amorphous SiCN:H dielectric whose H atomic fraction is 39% (represented by Si36N22C28H54), reaction Si-H + NH3 → Si-NH2 + H2 of one molecule with one Si-H bond, at one 1.5 Å bond picked for a low transition state, with the attacked Si bonded to 2 H, 1 N and 1 C, and the leaving H to 1 Si, with the molecule beside it, before it reacts | r2SCAN+rVV10 (remark: the glass is a bond-switching model) | Bader charge on the attacked Si atom 2.79 e | Bader charge on the leaving H atom -0.67 e | q_Bader(N of the molecule) -1.19 e | q_Bader(transferred H) 0.40 e